Simulation summary

Q: What does DFT (r2SCAN) give for the (101) face of VPt4 (space group I4/m) (9.8 Å slab)?
A: The surface energy is 2.4 J/m2.

Q: What does DFT (r2SCAN) give for the (100) surface of ScHfCu (space group P4/nmm) (6.3 Å film)?
A: The computed band gap is 0.0 eV.

Q: What does HSE06+D3(BJ) give for the Sb_Sn defect (site 1 of 2) in Mg3Sn2ZnO6 (space group Pm) (substitution level 1/4)?
A: The computed widest gap near the Fermi level is 1.215 eV and the computed gap between filled and empty levels is 0.000 eV.

Task: estimate the DFT-PBEsol result for Ir2PdSn4 (space group R-3m).
Answer: density of states within about 0.4 eV of the Fermi level 0.424 states/eV per atom